First-principles data

Crystal	Space group	Case	Theory	Remark	Result
Sn₂TiO₄	P4₂/mbc	Br-on-O substitution (Br_{O}) (next to 1 Sn and 2 Ti), 1 out of 16	TASK	-	M_tot per cell 1 Bohr magnetons; maximum site-projected spin moment 0.448 Bohr magnetons
K2SrSnBr6	R3	Sb substituting for Sn, 1 in 4	PBEsol	-	M_tot per cell 1 Bohr magnetons; maximum site-projected spin moment 0.436 Bohr magnetons
KTaO₃	C2/c	Ba-on-K substitution (Ba_{K}), 1 out of 8	r2SCAN	-	M_tot per cell 1 Bohr magnetons; maximum site-projected spin moment 0.201 Bohr magnetons
U3O8	P-62m	Hf substituting for U, 16.7% Hf	LDA+U	-	M_tot per cell 2 Bohr magnetons; maximum site-projected spin moment 0.819 Bohr magnetons
alpha-AgAlO₂	-	Co-on-Ag substitution (Co_{Ag}), 1 out of 7	mBEEF	-	M_tot per cell 2 Bohr magnetons; maximum site-projected spin moment 1.991 Bohr magnetons
Cs₂MnSe₂	Ibam	neutral interstitial Se (Seᵢ), 30 atoms/cell	r2SCAN	not the ground state	M_tot per cell 30 Bohr magnetons; maximum site-projected spin moment 4.436 Bohr magnetons
orthorhombic CuGeO₃	-	N-on-O substitution (N_{O}) (3-fold site), 1 out of 18	N12	not the ground state	M_tot per cell 4.989 Bohr magnetons; maximum site-projected spin moment 0.588 Bohr magnetons
Ga₇AlTe₄Se₄	P3m1	Pb-on-Ga substitution (Pb_{Ga}) (site 5 of 7), 1 out of 21	HSE06+D3(BJ)	doubtful	M_tot per cell 1 Bohr magnetons
Ba₂LaTaO₆	R3̄	Pd-on-Ta substitution (Pd_{Ta}), 1 out of 4	PBEsol+SOC	doubtful: the moment doesn't fit the electron count, so bands are partly filled on this k-mesh	M_tot per cell 0.807 Bohr magnetons; maximum site-projected spin moment 0.239 Bohr magnetons; maximum on-site orbital magnetic moment (absolute value) 0.183 Bohr magnetons
Lu₄PtCd	F4̄3m	neutral interstitial Cd (Cdᵢ), 24 atoms/cell	PBEsol	doubtful: the moment doesn't fit the electron count, so bands are partly filled on this k-mesh	M_tot per cell 0.601 Bohr magnetons; maximum site-projected spin moment 0.023 Bohr magnetons
IrSF	R3m	I substituting for S, 1 in 16	LDA	doubtful: the moment doesn't fit the electron count, so bands are partly filled on this k-mesh	M_tot per cell 0.848 Bohr magnetons; maximum site-projected spin moment 0.119 Bohr magnetons
ordered In₀.₆₂₅Al₀.₃₇₅As	Pm	neutral As monovacancy (V_{As}) (site 8 of 8), 32 atoms/cell	HSE06	doubtful	M_tot per cell 0.500 Bohr magnetons; maximum site-projected spin moment 0.035 Bohr magnetons
RbCuMnTe₂	Imm2	neutral Te-on-Mn antisite defect (Te_{Mn}), 30 atoms/cell	vdW-DF-cx	-	M_tot per cell 5 Bohr magnetons; maximum site-projected spin moment 4.038 Bohr magnetons
MgZnGa4O8	C2/m	neutral Ga vacancy (6-fold site), 28-atom cell	r2SCAN+D3(BJ)-ATM	-	M_tot per cell 3 Bohr magnetons; maximum site-projected spin moment 0.555 Bohr magnetons
ordered Ga₀.₈₇₅Al₀.₁₂₅As	P3m1	Fe-on-Ga substitution (Fe_{Ga}) (site 2 of 7), 1 out of 21	PBEsol	doubtful: the moment doesn't fit the electron count, so bands are partly filled on this k-mesh	M_tot per cell 3.98 Bohr magnetons; maximum site-projected spin moment 2.893 Bohr magnetons
Cd₅HgSe₆	Cm	Cu-on-Cd substitution (Cu_{Cd}) (site 4 of 5), 1 out of 15	r2SCAN+D4	doubtful	M_tot per cell 0.250 Bohr magnetons; maximum site-projected spin moment 0.093 Bohr magnetons
ordered In₀.₂Ga₀.₈N	Cm	neutral Ga monovacancy (V_{Ga}) (site 3 of 4), 30 atoms/cell	SOGGA	-	M_tot per cell 3.001 Bohr magnetons; maximum site-projected spin moment 0.458 Bohr magnetons
HfS₃	P2₁/m	Mg-on-Hf substitution (Mg_{Hf}), 12.5% Mg-doped	r2SCAN+D3(BJ)	doubtful: the cells may be in different spin or electronic states, so their differences needn't come from the stated change	M_tot per cell 2 Bohr magnetons; maximum site-projected spin moment 0.276 Bohr magnetons
MnGaGe	P4/nmm	Ni-on-Ga substitution (Ni_{Ga}), 1 out of 8	PBEsol	doubtful	M_tot per cell 14.73 Bohr magnetons
CuBS₂	I4̄2d	Ge-on-Cu substitution (Ge_{Cu}), 1 out of 8	LDA	doubtful	M_tot per cell 0.000 Bohr magnetons; maximum site-projected spin moment 0.000 Bohr magnetons
AlN	Fm3̄m	Cl-on-N substitution (Cl_{N}), 12.5% Cl-doped	LDA	doubtful	M_tot per cell 0.000 Bohr magnetons
ordered Mg₀.₇₅Hg₀.₂₅Se	Pmn2₁	Ag-on-Hg substitution (Ag_{Hg}), 1 out of 4	rSCAN	-	M_tot per cell 0.990 Bohr magnetons; maximum site-projected spin moment 0.168 Bohr magnetons
delafossite LaCuO₂	-	Cd-on-Cu substitution (Cd_{Cu}), 12.5% Cd-doped	r2SCAN	-	M_tot per cell 1 Bohr magnetons; maximum site-projected spin moment 0.146 Bohr magnetons
Tl₂Cr₂PbO₈	R3̄m	Co-on-Cr substitution (Co_{Cr}), 1 out of 4	PBEsol	-	M_tot per cell 1 Bohr magnetons; maximum site-projected spin moment 0.446 Bohr magnetons
Ga₂Ge₂O₇	C2/m	Al-on-Ge substitution (Al_{Ge}), 1 out of 6	LDA	-	M_tot per cell 1 Bohr magnetons; maximum site-projected spin moment 0.314 Bohr magnetons
CaInAlF6	P312	neutral Cu interstitial, 27-atom cell	AM05	-	M_tot per cell 1 Bohr magnetons; maximum site-projected spin moment 0.327 Bohr magnetons
CaRuO₄	I4₁	neutral O monovacancy (V_{O}), 24 atoms/cell	r2SCAN	-	M_tot per cell 0.000 Bohr magnetons; maximum site-projected spin moment 1.021 Bohr magnetons
rhombohedral LaGaO3	R-3c	neutral La vacancy, 30-atom cell	PBEsol	-	M_tot per cell 2.998 Bohr magnetons; maximum site-projected spin moment 0.377 Bohr magnetons
ZrGeO₄	C2/c	Cu-on-Zr substitution (Cu_{Zr}), 1 out of 4	PBEsol	doubtful: it relaxed to a cell whose proportions differ from the given one's by over 8%	M_tot per cell 2.955 Bohr magnetons; maximum site-projected spin moment 0.859 Bohr magnetons
Li2SnGeS4	Cm	Sb substituting for Ge, 1 in 4	PBEsol	-	M_tot per cell 1 Bohr magnetons; maximum site-projected spin moment 0.159 Bohr magnetons
ordered ZnS₀.₂₅Se₀.₇₅	P4̄3m	neutral Zn monovacancy (V_{Zn}), 32 atoms/cell	LDA	doubtful: the moment doesn't fit the electron count, so bands are partly filled on this k-mesh	M_tot per cell 0.865 Bohr magnetons; maximum site-projected spin moment 0.161 Bohr magnetons
Sc₃AlO₆	Cmc2₁	Cl-on-O substitution (Cl_{O}) (site 2 of 4), 1 out of 24	SOGGA11	-	M_tot per cell 1 Bohr magnetons; maximum site-projected spin moment 0.155 Bohr magnetons